{"compound": "H_i in a-In-Ga-Zn-O (In:Ga:Zn = 3:2:1)", "system": "independent structural model 7 with 174 atoms", "method": "r2SCAN + transition-state theory", "remark": "a learned potential made the glass; the activation energy is too high, to judge by measurements", "E_a from an Arrhenius fit of the defect diffusivity over 100–400 °C, charge state +1 [eV]": 1.37, "log10 of the frequency factor D_0 for diffusion in cm²/s, charge +1, 100–400 °C": -0.5}
{"compound": "amorphous InGaZnO₄ quenched at 270 K/ps", "system": "O atom (bonded to 2 In and 2 Ga; 2.62 Å from the defect) at interstitial H (charge -1; as a hydroxyl; nearest metals Ga at 2.4 Å, In at 2.6 Å, In at 2.6 Å, Zn at 3.0 Å and Ga at 3.2 Å)", "method": "r2SCAN", "remark": "not checked against measurements; a learned potential made the glass; it may ionize in a larger cell; metals trap two of the electrons, and in HSE06 such forms are almost never as stable as charge +1; includes a lasting rearrangement of the glass; without the cell's charged background, about 0.2 eV higher per unit of positive charge; with the core hole its sign may differ", "O 1s binding energy shift without final-state effects, relative to the O average in the defect-free film [eV]": 0.10, "initial-state O 1s core-level binding energy shift relative to the same atom in the defect-free structure [eV]": 0.07}
{"compound": "bare (110)-oriented molybdenum surface", "system": "C atom (in C10H24MoN3; bonded to 3 H and N; one of 2 alike) of reacted Mo(NtBu)2(NMe2)2 (split into C10H24MoN3 (on Mo) and C2H6N (on Mo)), surface coverage 0.65 nm⁻²", "method": "r2SCAN ΔSCF on r2SCAN+rVV10 geometries", "remark": "not checked against measurements; other products may be lower", "core-level C 1s binding-energy shift (relative to C bonded to 3 H and N in gaseous Mo(NtBu)2(NMe2)2, after adding the adsorbate-free surface's work function) [eV]": -0.64, "initial-state part of the C 1s shift (relative to C bonded to 3 H and N in gaseous Mo(NtBu)2(NMe2)2, after adding the adsorbate-free surface's work function) [eV]": 1.44, "final-state (screening) part of the C 1s shift (relative to C bonded to 3 H and N in gaseous Mo(NtBu)2(NMe2)2, after adding the adsorbate-free surface's work function) [eV]": -2.08}
{"compound": "SiFN(CH₃)₂_ads → SiN(CH₃)₂_ads + F_ads on silicon-terminated NbSi₂(101̄2)", "method": "optB88-vdW//rev-vdW-DF2", "remark": "the same calculation in rev-vdW-DF2 missed its lab check", "activation energy from the adsorbed reactant [eV]": 0.92}
{"compound": "C–Cu pair (neutral atoms, isolated)", "system": "lowest-lying state found, unrestricted orbitals", "method": "scalar-relativistic r2SCAN", "total spin squared ⟨S²⟩ at an interatomic distance of 0.125 Å": 0.76, "total spin squared ⟨S²⟩ at an interatomic distance of 0.15 Å": 0.76, "total spin squared ⟨S²⟩ at an interatomic distance of 0.2 Å": 0.77, "total spin squared ⟨S²⟩ at an interatomic distance of 0.25 Å": 0.76, "total spin squared ⟨S²⟩ at an interatomic distance of 0.3 Å": 0.76, "total spin squared ⟨S²⟩ at an interatomic distance of 0.35 Å": 0.76}
{"compound": "Pt2B", "space_group": "P63/mmc", "method": "r2SCAN+rVV10//rev-vdW-DF2", "remark": "not checked against measurements", "ΔG_f(200 °C), harmonic approximation [eV/atom]": -0.219, "ΔG_f(300 °C), harmonic approximation [eV/atom]": -0.225, "ΔG_f(400 °C), harmonic approximation [eV/atom]": -0.230}
{"compound": "the gas-phase dissociative electron attachment e⁻ + TeH(OMe) → Te(OMe)⁻ + H", "method": "PBE0-D3(BJ)//ωB97X-D3(BJ)", "remark": "not checked against measurements", "thermochemical threshold at 0 K [eV]": 0.71}
{"compound": "RuH₂(PF₃)₂/Ru(0001)", "method": "rev-vdW-DF2", "remark": "a ligand is bound by another atom than usual", "maximum Ru-H bond length within the adsorbate [Å]": 1.85}
{"compound": "the reaction CCCHCC* → CHCC* + C2* on Al/Rh-terminated RhAl(110)", "method": "rev-vdW-DF2", "remark": "this method missed its lab check", "activation energy from the adsorbed reactant [eV]": 1.85}
{"compound": "polar dissociation of an isolated TiF₃(NH₃) molecule to TiF₃⁻ and NH₃⁺ by electron impact", "method": "ωB97M-V//ωB97X-D3(BJ)", "remark": "not checked against measurements", "thermochemical threshold at 0 K [eV]": 10.07}
{"compound": "Si–O bond scission in Si(OH)₃-OSiH₃, a molecular model of SiO₂, via acidic hydrolysis with H₃O⁺ in water", "system": "2 additional explicit H₂O, etchant at 1 mol L⁻¹, associative reaction path", "method": "LC-ωPBE-D3(BJ)/SMD//B3LYP-D4", "remark": "this method missed its lab check; probably too high, as the hydronium must stay beside the bond", "free energy of activation ΔG_act (25 °C, max. rise from reactants or any prior minimum) [kJ mol⁻¹]": 82.0, "common logarithm of the transition-state theory (TST) rate per bond per second in 1 molar etchant at 25 °C": -1.6}
{"compound": "non-crystalline HfF₄", "system": "reaction Hf(py)2* + 4 F* → Hf vacancy + HfF4(py)2(g) (py = pyridine) at a top Hf atom (originally bonded to 6 F), periodic surface cell, 1.39 nm² in area", "method": "r2SCAN+rVV10", "remark": "not checked against measurements; a state may be metastable; one site of one small amorphous model", "desorption energy (E_des) of the etch product [eV]": 3.60}